According to PBEsol on r2SCAN+rVV10 geometries, a short-circuited TiN(111)/AlN(0001)/TiN(111) capacitor with a wurtzite film and Ti-terminated electrodes (8 cation planes thick, rock-salt TiN strained to fit the film, abrupt single-domain model, with 2/3 N added for each outermost cation at its top interface) (remark: not checked against measurements; an electrode reconstructed; such voltages were far off in lab checks, mostly with the wrong sign) has a built-in potential V_bi (n-type Schottky barrier at the top electrode minus that at the bottom, at D = 0) of 0.66 V. At the LDA on r2SCAN+rVV10 geometries level, a shorted capacitor of wurtzite Al0.67Sc0.33N (0001) on Pt(111) and under Zr-ended ZrN(111) (8 cation planes thick, ordered alloy with zigzag chains of the rarer cation, fcc Pt and rock-salt ZrN strained to fit the film, abrupt single-domain model) (remark: not checked against measurements; a band edge may be pinned at the Fermi level; such voltages were far off in lab checks, mostly with the wrong sign) shows a built-in potential V_bi (n-type Schottky barrier at the top electrode minus that at the bottom, at D = 0) of -1.14 V. According to LDA on r2SCAN+rVV10 geometries, a shorted capacitor of polar (Pca21) Hf0.5Zr0.5O2 (001) between W(110) electrodes (8 cation planes thick, ordered alloy, bcc W strained to fit the film, abrupt single-domain model, polarization counted from cubic fluorite, with 1/2 F added for each outermost cation at its top interface) (remark: not checked against measurements; such voltages were far off in lab checks, mostly with the wrong sign) has a built-in potential V_bi (n-type Schottky barrier at the top electrode minus that at the bottom, at D = 0) of -0.04 V. At the r2SCAN+rVV10 level, a shorted capacitor of polar (Pca21) Hf0.5Zr0.5O2 (001) between RuAl(110) electrodes (8 cation planes thick, ordered alloy, CsCl-type RuAl strained to fit the film, abrupt single-domain model, polarization counted from cubic fluorite, with 1/2 H added for each outermost cation at its top interface) (remark: not checked against measurements; such voltages were far off in lab checks, mostly with the wrong sign) shows a built-in potential V_bi (n-type Schottky barrier at the top electrode minus that at the bottom, at D = 0) of 0.02 V. At the r2SCAN+rVV10 level, a shorted capacitor of polar (Pca21) Hf0.5Zr0.5O2 (001) between Ti-ended TiN(111) electrodes (8 cation planes thick, ordered alloy, rock-salt TiN strained to fit the film, single domain, polarization counted from cubic fluorite, with Al in place of all the outermost cations and 1/2 O removed for each outermost cation at its top interface) (remark: not checked against measurements; an interface reacted; such voltages were far off in lab checks, mostly with the wrong sign) shows a built-in potential V_bi (n-type Schottky barrier at the top electrode minus that at the bottom, at D = 0) of 0.49 V. At the LDA on r2SCAN+rVV10 geometries level, a ferroelectric Pca2_1 ZrO₂(111) film sandwiched between Ru(0001) electrodes under short-circuit conditions (6 cation planes thick, hcp Ru strained to fit the film, abrupt single-domain model, polarization counted from cubic fluorite, with 1/2 O added and 1/2 H added for each outermost cation at its top interface) (remark: not checked against measurements; such voltages were far off in lab checks, mostly with the wrong sign) shows a built-in potential V_bi (n-type Schottky barrier at the top electrode minus that at the bottom, at D = 0) of 0.25 V. According to TASK on r2SCAN+rVV10 geometries, a short-circuited TiN(111)/Al₀.₆₇Sc₀.₃₃N(0001)/TiN(111) capacitor with a wurtzite film and Ti-terminated electrodes (8 cation planes thick, ordered alloy with zigzag chains of the rarer cation, rock-salt TiN strained to fit the film, single domain, with Si in place of all the outermost cations at its top interface) (remark: not checked against measurements; the electrode is strained by up to 5.6%; an interface reacted; carriers spilled into the film in r2SCAN+rVV10, so barriers and fields reflect a pinned band edge, not the interface; such voltages were far off in lab checks, mostly with the wrong sign) has a built-in potential V_bi (n-type Schottky barrier at the top electrode minus that at the bottom, at D = 0) of -0.48 V. At the LDA on r2SCAN+rVV10 geometries level, a shorted capacitor of polar (Pca21) HfO2 (111) between Ru(0001) electrodes (6 cation planes thick, hcp Ru strained to fit the film, abrupt single-domain model, polarization counted from cubic fluorite, with 1 O removed for each outermost cation at its top interface) (remark: not checked against measurements; such voltages were far off in lab checks, mostly with the wrong sign) shows a built-in potential V_bi (n-type Schottky barrier at the top electrode minus that at the bottom, at D = 0) of -0.33 V.